According to r²SCAN, CdS (P63mc) has an average electron effective mass of 0.15 m0. In experiments on CdS (wurtzite, P63mc), the electron mass is 0.208 m_e.

According to PBE, α-quartz SiO2 (P3221, No. 154) ((0001) in-plane biaxial strain of +0.5%) (remark: doubtful: the differences between the cells may be largely numerical noise or rounding) has an average electron effective mass of 0.54 m0. Experimentally, SiO2 (amorphous) has an electron mass of 0.5 m_e (film, tunnelling effective mass, thermally grown thin oxide, Fowler-Nordheim tunnelling).

At the RPBE level, ZrSi7C8 (P3m1) shows an average electron effective mass of 0.34 m0.

At the PBE level, Li8HfO6 (R-3, No. 148) (+3% strain applied along the [0001] axis) (remark: doubtful) shows an average electron effective mass of 0.67 m0.